{"formula": "CaBi2SnO6", "sg": "R3", "case": "+1% uniaxial strain along [11-20]", "xc": "HSE12", "remark": "doubtful", "cell volume per atom [Å^3/atom]": 15.2}
{"formula": "trigonal CsAg₃Se₂", "sg": "P-3m1, No. 164", "xc": "DFT-PBEsol", "min. optical phonon freq. at Γ (imag. as negative) [cm^-1]": 44.43, "mean electronic dielectric constant ε∞": 5.269, "average lattice thermal conductivity at 300 K [W/(m·K)]": 0.639, "κph(300 K) perpendicular to the c axis [W/(m·K)]": 0.808, "lattice thermal conductivity parallel to c (300 K) [W/(m·K)]": 0.301, "average κL at 300 K (isotopically pure) [W/(m·K)]": 0.640}
{"formula": "hexagonal K₃Sr₃P₂Sb", "sg": "P-62m, No. 189", "xc": "evGW0@r2SCAN", "calculated smallest direct gap [eV]": 1.325}
{"formula": "orthorhombic Ti₃MoS₂Se₆", "sg": "Pmm2, No. 25", "xc": "r2SCAN+D3(BJ)", "electronic DOS in a window of about ±0.4 eV centered on the Fermi energy [states/eV per atom]": 0.370, "largest normal-mode wavenumber at the simulation cell's Brillouin-zone center [cm^-1]": 383.8}
{"formula": "cubic Hf₂CrPd", "sg": "Fm-3m, No. 225", "xc": "vdW-DF-cx", "cell volume per atom [Å^3/atom]": 16.6}
{"formula": "trigonal SrMg₂P₂O₈", "sg": "P-3, No. 147", "xc": "mBEEF", "cell volume per atom [Å^3/atom]": 14.4}
{"formula": "TaNbV4", "sg": "F-43m", "xc": "PET-OMat-S (machine-learned potential)", "VRH shear modulus G [GPa]": 36.45, "modulus of elasticity (Hill average) [GPa]": 102.3, "C11 [GPa]": 229.7, "C12 [GPa]": 148.8, "C44 [GPa]": 34.01, "ν_VRH": 0.403}
{"formula": "hexagonal RbAgTe", "sg": "P6₃/mmc, No. 194", "xc": "DFT-PBEsol", "average electron effective mass [m0]": 0.06}
{"formula": "trigonal BaCaLi₂P₂", "sg": "P-3m1, No. 164", "xc": "DFT-r2SCAN", "cell volume per atom [Å^3/atom]": 22.1}
{"formula": "orthorhombic La₃TaO₇", "sg": "C222₁, No. 20", "xc": "optB88-vdW", "calculated smallest direct gap [eV]": 3.870, "experiment": "La3TaO7 (orthorhombic weberite, Cmcm): band gap 4.6 eV"}
{"formula": "monoclinic SrZnB₂O₅", "sg": "C2, No. 5", "xc": "SevenNet-0+D3(BJ) (machine-learned potential)", "min. optical phonon freq. at Γ (imag. as negative) [cm^-1]": 98.12}
{"formula": "CaAg2GeS4", "sg": "I222", "case": "-0.75% uniaxial strain along [100]", "xc": "DFT-HSE06", "min. optical phonon freq. at Γ (imag. as negative) [cm^-1]": 34.23}
{"formula": "monoclinic Ca₅B₃O₉F", "sg": "Cm, No. 8", "case": "-0.75% uniaxial strain along [010]", "xc": "DFT-r2SCAN", "calculated electronic band gap [eV]": 4.91}
{"formula": "GaAl2As3", "sg": "P3m1", "xc": "DFT-r2SCAN", "cell volume per atom [Å^3/atom]": 22.8}
{"formula": "CaO", "case": "-2% biaxial strain in the (111) plane", "xc": "DFT-r2SCAN", "strain energy [meV atom⁻¹]": 9.432, "average in-plane stress (tensile positive) [GPa]": -5.307}
{"formula": "V2MoPd", "sg": "P4/nmm", "case": "on the lattice of V2MoAu", "xc": "DFT-r2SCAN", "electronic DOS in a window of about ±0.2 eV centered on the Fermi energy [states/eV per atom]": 0.733}
{"formula": "cubic Ba₄Zr₃PbO₁₂", "sg": "Im-3m, No. 229", "case": "-1.6% uniaxial strain along [111]", "xc": "DFT-PBEsol", "strain energy [meV atom⁻¹]": 2.437, "stress along the uniaxial loading direction (positive for tension) [GPa]": -3.301}
{"formula": "LaZnSi", "sg": "I41md", "xc": "DFT-r2SCAN", "ΔEf [eV/atom]": -0.71}
{"formula": "YGaAlAs3", "sg": "C2221", "xc": "DFT-r2SCAN", "directionally averaged hole effective mass (harmonic mean) [m0]": 1.159}
{"formula": "Pt2Ge", "sg": "I4/mmm", "xc": "PET-MAD-S 1.6 (machine-learned potential)", "cell volume per atom [Å^3/atom]": 16.5}
{"formula": "monoclinic Sn₂Ge₃Se₆", "sg": "C2, No. 5", "xc": "DFT-PBEsol", "electronic DOS in a window of about ±0.4 eV centered on the Fermi energy [states/eV per atom]": 0.364, "VRH shear modulus G [GPa]": 22.37, "modulus of elasticity (Hill average) [GPa]": 57.22, "largest normal-mode wavenumber at the simulation cell's Brillouin-zone center [cm^-1]": 188.2, "energy of mixing ΔE_mix (reference states: Sn₅Se₆ and Ge₅Se₆, both in space group C2/m) [meV atom⁻¹]": 3.750, "ν_VRH": 0.279}
{"formula": "rhombohedral CaLaPS", "sg": "R3m, No. 160", "xc": "DFT-HSE06", "largest normal-mode wavenumber at the simulation cell's Brillouin-zone center [cm^-1]": 278.3}
{"formula": "Hg2Pb2TeSe3", "sg": "Fmm2", "xc": "MGGAC", "remark": "doubtful", "directionally averaged hole effective mass (harmonic mean) [m0]": 0.805}
{"formula": "monoclinic HfSn₂S₅Se", "sg": "Cm, No. 8", "case": "-4.5% uniaxial strain along [001], other dimensions held", "xc": "PET-MAD-S 1.6+D3(BJ) (machine-learned potential)", "remark": "without LO-TO splitting", "highest optical phonon frequency at Γ [cm^-1]": 348}